DFT results

Calculations on Br3 I3 Ir1 Li2 [P1] with GGA-PBEsol (remark: doubtful: it includes the strain energy of another functional's geometry) yield an enthalpy of mixing ΔH_mix from the P3̄1m end members Li₂IrBr₆ and Li₂IrI₆ of -2.547 meV per atom.